First-principles data

- free-standing (011) slab of polar orthorhombic (Pca21) Hf0.5Zr0.5O2 with 8 cation layers, polar axis c, Hf and Zr in alternate planes, with 1 HF taken up on each face per 37 Å² cell: r2SCAN on r2SCAN+rVV10 geometries (remark: not checked against measurements; it may have no barrier to the lower form; sensitive to the arrangement of H; only metastable) difference in vacuum energy level, positively poled face minus negatively poled face -1.93 eV
- free-standing (101) slab of polar orthorhombic (Pca21) HfO2 with 8 cation layers, polar axis c, at +3% biaxial strain, with 1 × (OH⁻ added on the positive face and H⁺ added on the negative face) per 39 Å² cell: r2SCAN+rVV10 (remark: not checked against measurements; sensitive to the arrangement of H) difference in vacuum energy level, positively poled face minus negatively poled face 1.75 eV, shift in bulk-based ionization potential from the bare-slab value (averaged over both surfaces) 0.17 eV
- free-standing (101) slab of polar orthorhombic (Pca21) ZrO2 with 4 cation layers, polar axis c, with 1 × (OH⁻ added on the positive face and H⁺ added on the negative face) per 37 Å² cell: HSE06 on r2SCAN+rVV10 geometries (remark: not checked against measurements; sensitive to the arrangement of H) difference in vacuum energy level, positively poled face minus negatively poled face -0.18 eV, shift in bulk-based ionization potential from the bare-slab value (averaged over both surfaces) 0.12 eV